Calculated properties

According to r2SCAN+rVV10, La2AlTe [Cmcm] has a states at Fermi level of 0.39 per eV per atom and an unenhanced Sommerfeld coefficient of 3.72 mJ/(mol K²).

According to r2SCAN+rVV10 shifted to the HSE06 gap, AmS2Cl2 [C2/m] has a refractive index at 589 nm of 1.58.

At the r2SCAN+rVV10 with HSE06 band edges level, a Mo-on-Te antisite in magnesium tellurite molybdate [P2_12_12] (in the growth that favours it most) (remark: further charges may be stable) shows a formation energy with Fermi level at valence band top (charge +1) of -0.28 eV.

Measurements on Na2Ti3O7 (P21/m) find an optical gap of 3.7 eV (pristine, undoped, UV-vis diffuse reflectance). At the G₀W₀@r2SCAN level, disodium trititanate [P2_1/m] (on the r2SCAN structure) shows a calculated band gap of 5.09 eV.

According to r2SCAN with spin–orbit coupling, SrIrO4 [Cmc21] has an orbital moments (spins along b, Ir) of -0.052 μB and an orbital moments (spins along a, Ir) of -0.013 μB.

According to r2SCAN with spin–orbit coupling, Ni4Al [I4/m] has a magnetic anisotropy constant of -0.42 MJ/m³ and a magnetic anisotropy energy of -0.036 meV per magnetic atom.

At the r2SCAN with spin–orbit coupling level, FePd8Ga2 [C2/m] shows an orbital moments (spins along b, Fe) of 0.061 μB and an orbital moments (spins along [0.28 0 1], Fe) of 0.067 μB.

At the HSE06 hybrid DFT level, Na4PaO5 [I4/m] shows a sizes of the largest moments within atomic spheres (O) of 0.35 μB and a sizes of the largest moments within atomic spheres (Pa) of 0.10 μB.

According to GW (G₀W₀@r2SCAN), Sr2Cu2HfS5 [C2/m] has a calculated band gap of 1.32 eV.

According to r2SCAN with HSE06 band edges, La incorporated on the Ba sublattice in BaY4Si5O17 [P2_1/m] (in the growth that favours it most) (remark: further charges may be stable) has a formation energy with Fermi level at valence band top (charge +1) of -3.68 eV and a formation energy with Fermi level at valence band top (charge 0) of 2.01 eV.

According to r2SCAN with HSE06 band edges, N incorporated on the O sublattice in Mg2OSe [Pmmn] (in the growth that favours it most) has a formation energy with Fermi level in mid gap of 0.46 eV.

According to r2SCAN meta-GGA, the 197Au Mössbauer resonance in Pt6AuGa [P4/mmm] has a quadrupole splitting (Au) of 0.17 mm/s, a field gradient Vzz (Au) of 1.59 ×10²¹ V/m² and a field gradient's asymmetry (Au) of 0.00.

At the r2SCAN meta-GGA level, Sc3IrZn3Ge2 [P-62m] shows a field gradient Vzz (Ir) of 3.76 ×10²¹ V/m² and a field gradient's asymmetry (Ir) of 0.00.

At the r2SCAN with spin–orbit coupling level, MnRh14Cu [P4/mmm] shows a magnetic anisotropy constant of -0.69 MJ/m³ and a magnetic anisotropy energy of -0.94 meV per magnetic atom.

At the r2SCAN with HSE06 band edges level, Mn incorporated on the In sublattice in In6MoO12 [R-3] (in the growth that favours it most) shows a formation energy with Fermi level at valence band top (charge 0) of 0.33 eV.

According to r2SCAN with spin–orbit coupling, Sr8Cr3RuO16 [I422] has a magnetic anisotropy constant of 0.26 MJ/m³ and a magnetic anisotropy energy of 0.15 meV per magnetic atom.